Simulation summary

With r2SCAN meta-GGA, we obtain for L12 Al3Ti (Pm-3m) (+1% uniaxial strain along [110], other dimensions held) a density of states within about 0.2 eV of the Fermi level of 0.557 states/eV per atom, a mean Fermi velocity of 5.371 10⁵ m/s, an energy relative to the unstrained cell of 1.101 meV/atom and a uniaxial stress, positive in tension of 2.185 GPa.
With DFT (PBEsol), we obtain for ZrZnAg (P4/nmm) a density of states within about 0.2 eV of the Fermi level of 0.597 states/eV per atom, a shear modulus (Hill average) of 37.15 GPa, a Young's modulus (Hill average) of 100.2 GPa, an elastic constant C11 of 137.1 GPa, an elastic constant C12 of 83.95 GPa and an elastic constant C13 of 103.1 GPa.
With DFT (PBEsol), we obtain for W2IrNi (P4/mmm) (on the lattice of W2IrRh) a density of states within about 0.2 eV of the Fermi level of 0.874 states/eV per atom and a mean Fermi velocity of 3.892 10⁵ m/s.
Calculations on Ag6Al (C2/m) with HISS yield a density of states within about 0.2 eV of the Fermi level of 0.227 states/eV per atom.
With r2SCAN meta-GGA, we obtain for AgHfZr4 (P4/mmm) a density of states within about 0.2 eV of the Fermi level of 1.058 states/eV per atom.
Calculations on rutile O2V (P4_2/mnm) with LAK yield a density of states within about 0.2 eV of the Fermi level of 0.429 states/eV per atom, a spin polarisation near the Fermi level of 100 % and a largest spin moment on one atom of 1.122 μB.
With HSE06 hybrid DFT, we obtain for Ti7Au (P4/mmm) a density of states within about 0.2 eV of the Fermi level of 0.832 states/eV per atom.
Calculations on MgZr2C (R3m) (on the lattice of MgTi2C) with HSEsol yield a density of states within about 0.2 eV of the Fermi level of 0.571 states/eV per atom and a mean Fermi velocity of 3.281 10⁵ m/s.
Calculations on Mg2GaGe (Amm2) with HSE06 hybrid DFT yield a density of states within about 0.2 eV of the Fermi level of 0.145 states/eV per atom.
Calculations on HfNb3CN3 (Pm-3m) with r2SCAN+rVV10 yield a density of states within about 0.2 eV of the Fermi level of 0.459 states/eV per atom.
Calculations on L12 Rh3Ta with WC yield a density of states within about 0.2 eV of the Fermi level of 0.529 states/eV per atom and a mean Fermi velocity of 5.306 10⁵ m/s.
Calculations on GaMg4Pt2Si (P-6m2) with HSE06 hybrid DFT yield a density of states within about 0.2 eV of the Fermi level of 0.138 states/eV per atom.
Calculations on AlCuRhTi (F-43m) with BLYP yield a density of states within about 0.2 eV of the Fermi level of 0.841 states/eV per atom and a mean Fermi velocity of 2.804 10⁵ m/s.
With DFT (PBEsol), we obtain for As3In4N (R3m) (-0.8% biaxial strain in the (0001) plane) a density of states within about 0.2 eV of the Fermi level of 0.109 states/eV per atom, an energy relative to the unstrained cell of 1.126 meV/atom and a mean in-plane stress, positive in tension of -0.917 GPa.
With WC, we obtain for B4HfW3 (Pmm2) a density of states within about 0.2 eV of the Fermi level of 0.331 states/eV per atom.
With r2SCAN meta-GGA, we obtain for CuIn4Ni (P4/mmm) a density of states within about 0.2 eV of the Fermi level of 0.340 states/eV per atom, a Drude plasma energy (mean over directions) of 7.530 eV, a Drude plasma energy (in the basal plane) of 7.670 eV, a Drude plasma energy (along c) of 7.242 eV, a resistivity times mean free path, ρλ (mean over directions) of 9.997 10⁻¹⁶ Ω m² and a resistivity times mean free path, ρλ (in the basal plane) of 9.633 10⁻¹⁶ Ω m².
Calculations on Ir5Pt3 (P4/mmm) with HSE06 hybrid DFT yield a density of states within about 0.2 eV of the Fermi level of 0.965 states/eV per atom.
With LDA+SOC, we obtain for Heusler Co2GaMn (Fm-3m) (-0.8% uniaxial strain along [110]) a density of states within about 0.2 eV of the Fermi level of 0.580 states/eV per atom, a largest spin moment on one atom of 2.584 μB and a largest orbital moment on one atom, in size of 0.019 μB. As measured, unstrained Co2GaMn (L21, Fm-3m) has an ordered moment of 3 μB (for Mn).
With HSE06 hybrid DFT, we obtain for Al4CuMg (C2/m) a density of states within about 0.2 eV of the Fermi level of 0.284 states/eV per atom.
With r2SCAN+rVV10, we obtain for PtCu3 (Pm-3m) a density of states within about 0.2 eV of the Fermi level of 0.451 states/eV per atom and a mean Fermi velocity of 5.933 10⁵ m/s.
Calculations on Mo2WTiSi4 (Pmm2) with DFT-LDA yield a density of states within about 0.2 eV of the Fermi level of 0.488 states/eV per atom.
With rMS-RPBEl, we obtain for LaNi2Al3 (P6/mmm) a density of states within about 0.2 eV of the Fermi level of 0.671 states/eV per atom.
With optB88-vdW, we obtain for LaIr3Ni2 (P6/mmm) a density of states within about 0.2 eV of the Fermi level of 0.916 states/eV per atom.
With DFT (PBEsol), we obtain for FeLu2Mn3 (R-3m) a density of states within about 0.2 eV of the Fermi level of 1.084 states/eV per atom, a spin polarisation near the Fermi level of 30.32 %, an elastic constant C11 of 119.4 GPa, an elastic constant C12 of 128.7 GPa, an elastic constant C13 of 110.7 GPa and an elastic constant C33 of 244.0 GPa.